Within r²SCAN+rVV10, LaNi2In2 [I4/mmm] is found to have an E_form of -0.37 eV per atom.
monazite-type YPO4 was studied in r²SCAN, where its E_form equals -3.26 eV per atom.
BaNiSi2 (barium nickel silicide) [Pmmn] was studied in r²SCAN, where its E_form equals -0.57 eV per atom.
Within r²SCAN+rVV10, Cs2SnAs2 (cesium tin arsenide) [Ibam] is found to have an E_form of -0.60 eV per atom.
SrPd5Se (strontium palladium selenide) [P4/mmm] was studied in r²SCAN, where its E_form equals -0.34 eV per atom.
Ba2Sn3S8 (barium tin sulfide) [C2/m] was studied in HSE06, where its E_form equals -1.01 eV per atom.
Within r²SCAN, LiTiCoGe (lithium titanium cobalt germanide) [F-43m] is found to have an E_form of -0.51 eV per atom.
SrZnFe(PO4)2 [P-1] was studied in HSE06, where its E_form equals -2.40 eV per atom.
intermetallic Tc3Co [P63/mmc] was studied in r²SCAN, where its E_form equals 0.00 eV per atom.
Within r²SCAN, Ca2NiScPO3 [P4/nmm] is found to have an E_form of -2.61 eV per atom.
intermetallic SmPt4Al6 [P-6m2] was studied in MS2, where its E_form equals -1.02 eV per atom.
Within PBEsol, intermetallic DyCoSn [Pnma] is found to have an E_form of -0.54 eV per atom.
Within r²SCAN, intermetallic NaAuSn [Pnma] is found to have an E_form of -0.39 eV per atom.
Within r²SCAN, Zr4Ta2C5 (zirconium tantalum carbide) [P-3m1] is found to have an E_form of -0.84 eV per atom.
SrSn3S4 [P21/m] (no spin) was studied in HSE06+D3, where its E_form equals -0.98 eV per atom.
LaGe (lanthanum germanide) [Cmcm] was studied in r²SCAN, where its E_form equals -0.95 eV per atom.
PdV2O6 (palladium vanadium oxide) [P-1] was studied in r²SCAN+U, where its E_form equals -1.86 eV per atom.
ZnBe3Te4 [I-42m] was studied in r²SCAN, where its E_form equals -0.48 eV per atom.
Ca2TaMoO6 [P21/m] was studied in r²SCAN+U+rVV10, where its E_form equals -3.08 eV per atom.
Ca2RhIrO6 (calcium rhodium iridium oxide) [C2/m] was studied in r²SCAN, where its E_form equals -1.92 eV per atom.
Within r²SCANh, Ca8Mg8(AsO4)7(PO4)F8 [C2] is found to have an E_form of -2.81 eV per atom.
Within r²SCAN, intermetallic CeMgNi4 [F-43m] is found to have an E_form of -0.33 eV per atom.
Tl2PbCr2O8 (thallium lead chromium oxide) [R-3m] was studied in r²SCAN+rVV10, where its E_form equals -1.69 eV per atom.
Pd2Ge (palladium germanide) [I4/mmm] was studied in r²SCAN, where its E_form equals -0.44 eV per atom.